Computed values

HSE06 with spin-orbit coupling predicts that monoclinic TlBiO$_{2}$ (thallium bismuth oxide) (Pm) has a Rashba contribution to the spin texture at the valence band edge (HSE06) of 57 %.
r2SCAN gives rhombohedral Al$_{6}$Ge$_{4}$O$_{15}$ (R3) a volume of 11.0 Å³/atom.
r2SCAN gives CdAl2GeP4 (I-42m) an optical dielectric constant calculated with r2SCAN of 8.82.
r2SCAN gives tetragonal Ni$_{5}$Te$_{4}$ (nickel telluride) (I4/m) (remark: the magnetic order is undecided) a magnetic moment of 0.00 μB per atom.
Meep, on r²SCAN gives Bi2IrHf5 (I4/mcm) (gap: HSE06) a two-pitch best-focus delta of the mask of 7.0 nm and a contrast of the reticle's dense line/space pattern of 93.8 %.
r²SCAN+rVV10 predicts that monoclinic (ClF$_{2}$)(PF$_{6}$) (C2/c) has a crystal density of 2.80 g/cm³, a decomposition energy ΔE$_{d}$ (compound minus competing phases) of -6 meV atom⁻¹ and a cohesive energy (E$_{coh}$) of 3.19 eV per atom.
HSE06 gives PbBi6O12 (P-1) a theoretical smallest direct band-gap energy E$_{g}$,dir of 1.95 eV and a theoretical E$_{g}$^SOC of 1.82 eV.
r2SCAN gives the (100) surface of cubic Mg$_{3}$CdS$_{4}$ (magnesium cadmium sulfide) (Pm$\bar{3}$m) a surface energy per unit area of 0.45 J m⁻².
r2SCAN gives LiCa2NiH6 (Fm-3m) a formation energy from the elements of -0.50 eV per atom.
r2SCAN gives rhombohedral GdCoO$_{3}$ (gadolinium cobalt oxide) (R$\bar{3}$c) a volume of 10.4 Å³/atom.
ensemble Monte Carlo (on r²SCAN's valleys corrected by HSE06) gives rhombohedral GaP (gallium phosphide) (R3m) (bands: hse06, direction: fastest, kelvin: 300, field: 100, length: 50) (remark: still rising where the simulation ends) a maximum of the electron velocity–field curve of 0.82 10⁷ cm/s.
r2SCAN gives trigonal PdAu$_{3}$Sb$_{4}$ (palladium gold antimonide) (P$\bar{3}$m1) a r2SCAN logarithmically averaged phonon energy ħω_log of 7.2 meV, an intrinsic London penetration depth calculated with r²SCAN of 45 nm, an intrinsic coherence length ξ$_{0}$ from r²SCAN of 649 nm, a r2SCAN superconducting gap anisotropy on the Fermi surface of 31 % and a twice the first moment of the Eliashberg function α²F(ω) in r2SCAN of 51 meV².
r2SCAN predicts that MoPd3Pt3 (P63/m) has a formation energy from the elements of -0.20 eV per atom.
r²SCAN+U predicts that orthorhombic VWO$_{5}$ (vanadium tungsten oxide) (Pmn2$_{1}$) has a volume of 12.9 Å³/atom.
an independent-particle absorption spectrum (r²SCAN, shifted to r²SCAN+rVV10's gap) gives Rb2TiAs2 (Ibam) (gap: own, wavelength: 589, thickness: 500) a theoretical absorption onset offset E$_{onset}$ − E$_{g}$ of 0.08 eV, an index of refraction at 589 nm of 2.66 and a birefringence Δn at 589 nm of 0.764.
r²SCAN+rVV10 gives tetragonal Sr$_{2}$LaO$_{3}$ (strontium lanthanum oxide) (I4/mmm) a bulk elastic modulus of 110 GPa.